Calculated properties

1. non-crystalline Hf2Si2O5N2, reaction Hf-N + HF → Hf-F + H-N of one molecule with one Hf-N bond, at one 2 Å bond picked as typical, with the attacked Hf bonded to 5 O and 1 N, and the leaving N to 2 Si and 1 Hf at angles of 100° and 139° to the bond, in the product: r2SCAN+rVV10 (remark: a learned potential made the glass; other bonds change too; the molecule splits at another bond first; the attacked bond doesn't fully break) leaving-group distance d(Hf–N_lg) at the attacked Hf 2.18 Å, distance of the molecule's fluorine atom from the attacked hafnium atom 2.16 Å, distance between the F of the molecule and the transferred H 3.09 Å, interatomic distance between the departing N and the migrating H 1.04 Å